Computed values

α-cristobalite SiO2(101) with 4.9 OCH3 per nm² and adsorbed NH2, coverage 0.61 × 10¹⁴ cm⁻², molecular state; r²SCAN+rVV10 (remark: not checked against measurements; at best metastable, as a reacted form is lower in r2SCAN+rVV10); adsorption energy (negative if bound): -0.33 eV
Ga on In's site beside a vacancy of Se in free-standing monolayer InSe; HSE (remark: such sites, shapes and spins missed their lab check); net spin moment (charge 0): 0.0 μB; distance from the Ga atom to its nearest neighbour, Se (charge 0): 2.42 Å; Bader charge of the Ga atom (charge 0): 0.61 e; net spin moment (charge -1): 1 μB; distance from the Ga atom to its nearest neighbour, Se (charge -1): 2.50 Å; Bader charge of the Ga atom (charge -1): 0.43 e
the gas-phase dissociation Hf(OMe)4(SMe2)⁺ → Hf(OMe)4 + Me2S⁺; ωB97M-V//ωB97X-D3(BJ) (remark: not checked against measurements); dissociation energy at 0 K: 1.07 eV
adsorbate-free InP(110), band of the symmetric N-C stretch of CH3 bonded to N (one mode per cell) at the reacting site after the step SiMe3(NMe2) → SiMe3* + NMe2*, cell covering 1.5 square nanometres; GGA-PBEsol (remark: the product may have lower forms); mean length of the stretching bonds: 1.440 Å
surface reaction Al(CH3)2(ads) + MoO2I2(ads) → Al(CH3)2I(ads) + MoO2I(ads) on Mo(111); RPBE//rev-vdW-DF2 (remark: this method puts whole depositions too far uphill; a bond is so stretched that an adsorbate may be little more than its pieces; a pose with a barely broken bond is lower); reaction energy (each species adsorbed separately): 0.20 eV
NH2/NH-terminated β-Si3N4(0001) (6.0 and 6.0 nm⁻², respectively), reaction N-GaMe2* + N2H4 → N-GaMe(NHNH2)* + CH4 (co-reactant's ligand exchange; following N-H* + GaMe3 → N-GaMe2* + CH4; the grafted Ga is bonded to one N and one NH2 of the surface), calculated in a cell of 1.50 square nanometers; transition-state theory on HSE06-D3(BJ)//r²SCAN+rVV10 with a ωB97M-V cluster correction (remark: r2SCAN+rVV10 missed its lab check on barriers); log10 of the rate constant of crossing the barrier in s⁻¹ (from the adsorbed state, 100 °C): -7.9; log10 of the rate constant of crossing the barrier in s⁻¹ (from the adsorbed state, 200 °C): -3.5; log10 of the rate constant of crossing the barrier in s⁻¹ (from the adsorbed state, 300 °C): -0.5; log10 of the rate constant of crossing the barrier in s⁻¹ (from the adsorbed state, 400 °C): 1.5
amorphous-phase TiSi2O6, reaction Si-O + H2O → Si-OH + H-O of one molecule with one Si-O bond, at one 1.66 Å bond between the attacked Si (bonded to 4 O) and the leaving O (bonded to 1 Si and 1 Ti, bond angle 142°), selected for its low transition state; r²SCAN+rVV10 (remark: barely checked against measurements; a learned potential made the glass; other bonds change too; probably about 0.2 eV too low, to judge by coupled cluster on molecules; the search is unsure in glasses with a metal; counted from a lower form of the glass); transition-state energy (relative to the free gas and the empty glass): -0.08 eV
bare (0001)-oriented cobalt surface, B atom (in BH2; bonded to 2 H, and to 3 Co of the surface) of the adsorbed product of the step BH3 → BH2* + H*, adsorbate coverage of 1.19 per nm²; r²SCAN+rVV10 (remark: the product may have lower forms); shortest bond length B-H: 1.19 Å; longest bond length B-H: 1.33 Å; shortest bond length B-Co (to the surface): 1.93 Å; longest bond length B-Co (to the surface): 2.13 Å; height above the adsorbate-free surface's top heavy atom: 1.5 Å
monoclinic hafnium oxide, Si-for-Hf substitution complexed with Cu at an interstitial site, in the q = -1 charge state; r²SCAN (remark: such values missed their lab check); initial-state O 1s binding-energy shift from the perfect crystal (one atom 2.3 Å from the defect's centre, the 3rd highest in value of 3 sorts there): -0.42 eV; initial-state O 1s binding-energy shift from the perfect crystal (one atom 2.3 Å from the defect's centre, the 2nd highest in value of 3 sorts there): 0.16 eV; initial-state O 1s binding-energy shift from the perfect crystal (one atom 2.3 Å from the defect's centre, the highest in value of 3 sorts there): 0.30 eV; initial-state O 1s binding-energy shift from the perfect crystal (one atom 2.4 Å from the defect's centre, the lower in value of 2 sorts there): -0.72 eV; initial-state O 1s binding-energy shift from the perfect crystal (one atom 2.4 Å from the defect's centre, the higher in value of 2 sorts there): -0.62 eV; initial-state O 1s binding-energy shift from the perfect crystal (one atom 2.5 Å from the defect's centre, the lower in value of 2 sorts there): -0.77 eV
cubic calcium oxide (CaO) in #225, fully relaxed (001)[110] shear deformation; GGA-PBEsol (remark: not checked against measurements); engineering shear strain at the peak stress: 28 %
Sc/V co-doped tetragonal HfO2 (P42/nmc) with 6.25% Sc and 6.25% V on the cation sites, relaxed lattice parameters and positions (zero stress), one Hf28Sc2V2O64 SQS, no configurational averaging; r²SCAN+rVV10 (remark: the tetragonal cell is distorted, and is tetragonal only on average; the cell is held, and may deform if free); effective polar phonon frequency: 191 cm-1
C adsorbate on a stepped Ru(10-15) slab, carbon coverage of 1.0 nm⁻², most stable position; r²SCAN+rVV10 on rescaled rev-vdW-DF2 geometries (remark: the same calculation in rev-vdW-DF2 missed its lab check on pure metals); adsorption energy (C taken from gaseous CH4 minus 2 H2, negative if exothermic): 1.14 eV
SiH3 adsorbed on Si-terminated TaSi2(10-12) precovered with 6.5 I per nm², 1.53 nm² cell; rev-vdW-DF2 (remark: the surface itself rearranges; the layer rearranges into a higher form than its reference, and a lower one may exist; an adsorbed state may be short-lived; the search may have missed a lower arrangement of the layer); net Bader charge on the adsorbate: -0.45 e; work function change on adsorption: -0.03 eV; highest harmonic wavenumber of the adsorbate: 2126 cm-1
TiC in Fm-3m, dissolved Rh, rich limits set by the pure elements or spontaneous vacancies, ignoring other compounds; RPBE on r²SCAN geometries (remark: not checked against measurements); equilibrium activation energy of diffusion as an interstitial, from its most stable site (Ti-rich): 5.82 eV; equilibrium activation energy of diffusion as an interstitial, from its most stable site (C-rich): 6.33 eV
TS2 for aqueous Si–O hydrolysis of Si(OH)2F-OSiH3 (SiO2 cluster model) by H2O, 6 further explicit waters, in pure water, associative path; at this point: H transfer; B3LYP-D4/C-PCM; Si-O distance (bond to the leaving group): 1.657 Å; magnitude of the imaginary frequency: 506 cm-1
hexagonal tungsten diselenide (WSe2) in #194, 2H phase, stretched in the [10-10] direction, transverse and shear stresses relaxed; rev-vdW-DF2 (remark: not checked against measurements); engineering tensile strain at the peak stress: 27.5 %